crystal	symmetry	experiment	theory	result
CsLaIrSi4	Cmcm	-	r²SCAN	calculated density 5.88 g cm⁻³; E_coh per atom 4.92 eV per atom; total DOS at the Fermi energy 0.299 per eV per atom
Li4Ba6Sr6Ag2Sc6Hf3O24Te6	F222	-	r²SCAN	calculated density 5.97 g cm⁻³; energy relative to competing phases 39 meV per atom; E_coh per atom 5.79 eV per atom
K2Sn2O3	I213	K2Sn2O3 (rhombohedral, R-3m): density = 3.98 g/cm³	r²SCAN	calculated density 4.13 g cm⁻³; energy relative to competing phases -54 meV per atom; E_coh per atom 3.96 eV per atom
KNaSbOF5	P4212	-	r²SCAN	calculated density 3.32 g cm⁻³; energy relative to competing phases 60 meV per atom; E_coh per atom 3.90 eV per atom
La2NiCl4	P21/m	-	r²SCAN+rVV10	calculated density 4.58 g cm⁻³; energy relative to competing phases 150 meV per atom; E_coh per atom 4.74 eV per atom
Be₂BPN₄	I-4	-	r²SCAN	calculated density 3.33 g cm⁻³; energy relative to competing phases 35 meV per atom; E_coh per atom 5.71 eV per atom
CaMgS₂	P3m1	-	r²SCAN+rVV10	calculated density 2.30 g cm⁻³; energy relative to competing phases 154 meV per atom; E_coh per atom 4.48 eV per atom
YCuO₂	P6₃/mmc	-	r²SCAN+U	calculated density 4.99 g cm⁻³; energy relative to competing phases 16 meV per atom
Ag₄Hg₄V₃O₁₂(AsO₄)	Pm	-	r²SCAN	calculated density 7.17 g cm⁻³; energy relative to competing phases 21 meV per atom; E_coh per atom 3.99 eV per atom
CaCoNiSi₂	I-4m2	-	r²SCAN	calculated density 4.72 g cm⁻³; energy relative to competing phases 0 meV per atom; E_coh per atom 4.75 eV per atom; total DOS at the Fermi energy 0.44 per eV per atom
Ru₉Pt₈Cu₆Au₄	Cm	-	r²SCAN	calculated density 15.66 g cm⁻³; energy relative to competing phases 49 meV per atom; E_coh per atom 5.19 eV per atom; total DOS at the Fermi energy 0.49 per eV per atom
LuAl₂₃B₄₈	P6/mmm	-	r²SCAN	calculated density 3.53 g cm⁻³; energy relative to competing phases 33 meV per atom; E_coh per atom 5.40 eV per atom; total DOS at the Fermi energy 0.11 per eV per atom
Na2InGaGe4N8	Pc	-	r²SCAN+rVV10	calculated density 5.35 g cm⁻³; energy relative to competing phases 43 meV per atom; E_coh per atom 4.27 eV per atom
Ru₈B₃	P6₃/mmc	-	r²SCAN	calculated density 10.67 g cm⁻³; energy relative to competing phases 118 meV per atom; E_coh per atom 6.34 eV per atom; total DOS at the Fermi energy 0.60 per eV per atom
Na2Tb3Mg2B4	P-3m1	-	r²SCAN+rVV10	calculated density 4.77 g cm⁻³; energy relative to competing phases 58 meV per atom; total DOS at the Fermi energy 0.51 per eV per atom
GdHg₈Zn₇PSe₈S₇	R3m	-	r²SCAN+rVV10	calculated density 6.61 g cm⁻³; energy relative to competing phases 151 meV per atom; E_coh per atom 2.70 eV per atom
Ca6Sc2O9	P-3m1	-	r²SCAN	calculated density 3.58 g cm⁻³; energy relative to competing phases 41 meV per atom; E_coh per atom 6.09 eV per atom
NaBa₃SiS₃	I-43m	-	r²SCAN	calculated density 3.72 g cm⁻³; E_coh per atom 4.37 eV per atom
La₄Pd₂HfTe₈	I-4	-	r²SCAN+rVV10	calculated density 7.24 g cm⁻³; energy relative to competing phases 154 meV per atom; E_coh per atom 4.87 eV per atom
pyrochlore lanthanum cerate	-	-	r²SCAN+rVV10	calculated density 6.42 g cm⁻³; energy relative to competing phases 28 meV per atom; E_coh per atom 7.10 eV per atom
KLiY₂Ge₂S₆	P2₁/m	-	r²SCAN+rVV10	calculated density 3.20 g cm⁻³; E_coh per atom 4.63 eV per atom
Sc₇IrMo₈O₃₂	C2/m	-	HSE	calculated density 5.46 g cm⁻³; energy relative to competing phases 141 meV per atom
W(AsO₃)(AsO₄)	P-3	-	r²SCAN+U	calculated density 5.04 g cm⁻³
Ta₃Ga₂Si₄	Fddd	-	r²SCAN	calculated density 9.80 g cm⁻³; energy relative to competing phases 37 meV per atom; E_coh per atom 5.73 eV per atom; total DOS at the Fermi energy 0.17 per eV per atom